Simulation summary

With transition-state theory on rev-vdW-DF2//r2SCAN+rVV10, we obtain for tetrakis(dimethylamido)hafnium adsorbed on a full inhibitor layer of acetone (bound by acetone → C3H5O* + ½ H2; 4.7 per nm²), less one molecule per cell, on pristine W(110) (10 Pa gas pressure, 1.48 nm² cell) (remark: not checked against measurements; with estimated vibrations) a log10 of the equilibrium fractional coverage of the molecular (non-dissociated) precursor state at 250 °C, ignoring its reactions of -8.5.